Task: estimate the DFT-HSE06 result for a substitutional bismuth dopant next to a substitutional sulfur dopant in Ge (at the measured lattice, charge 0, spin 1/2, about Cs symmetry, nucleus: Ge with 4 Ge at 2.45 Å, 6.22 Å from the atom with the most spin) (remark: this charge is never the stable one; sensitive to the k-mesh; the isotropic part lacks core polarization).
Answer: isotropic ⁷³Ge hyperfine coupling a -8.49 MHz and axial ⁷³Ge hyperfine coupling b (A∥ = a + 2b) -0.32 MHz